Simulation summary

formula	theory	remark	forward activation barrier from the adsorbed reactant [eV]
reaction Ti(N(CH3)2)Cl* → TiCl* + N(CH3)2* on Al-terminated Al3Ti(110)	r²SCAN+rVV10//rev-vdW-DF2	the same calculation in rev-vdW-DF2 missed its lab check; may include the slab's own magnetism; the program warned about an electronic state	0.95